[PBEsol] Nb3Mn5Co3Ga (P3m1): ΔEf = -0.2 eV/atom
[TASK] ordered LiTaSe0.5Te1.5 (P3m1, trigonal), pressurized to 1 GPa (remark: doubtful): electron band mass = 0.40 m₀
[MACE-MPA-0 (machine-learned potential)] sodium lanthanum zirconium oxide NaLaZr2O6 (C2/c, monoclinic): lowest optical-branch frequency at the BZ center (negative for an imaginary mode) = 49.57 cm^-1
[rVV10] C4H2N2Te4 (P21/c, monoclinic), pressurized to 4.5 GPa: volume = 16 A^3/atom
[SevenNet-l3i5 (machine-learned potential)] intermetallic GdPd2Ga3 (P6/mmm, hexagonal): volume = 18 A^3/atom
[MACE-MPA-0 (machine-learned potential)] RbKN6 (I422): ΔEf = -0.2 eV/atom
[HSE06] cadmium beryllium selenide Cd3Be2Se5 (Imm2, orthorhombic): calculated direct band gap = 2.172 eV
[PBEsol] vanadium iron carbide VFe2C (Pna21, orthorhombic), uniaxially strained by -2.25% along [100], zero transverse strain: density of states within about 0.4 eV of the Fermi energy = 0.965 states/eV per atom, spin polarization P close to the Fermi level = -12.06 %, maximum local spin moment = 0.631 μ_B, strain-induced change in total energy = 7.475 meV per atom, axial stress under uniaxial loading (tensile positive) = -11.83 GPa
[LDA] Ti2Ru2CoCuAl2 (P-4m2, tetragonal): lowest optical-branch frequency at the BZ center (negative for an imaginary mode) = 145.9 cm^-1
[EAM (force field)] intermetallic CoNi3Ag2 (P3m1, trigonal): bulk elastic modulus = 123 GPa
[LDA] rhodium cobalt oxide RhCo3O (Pm-3m, cubic) (remark: doubtful: it includes the strain energy of another functional's geometry): ΔEf = -0.1 eV/atom
[BLYP] ordered MnSe0.5Te0.5 (Pmmn, orthorhombic), with the lattice vectors of Cd2SeTe: density of states within about 0.2 eV of the Fermi energy = 0.344 states/eV per atom, spin polarization P close to the Fermi level = -25.15 %, maximum local spin moment = 4.697 μ_B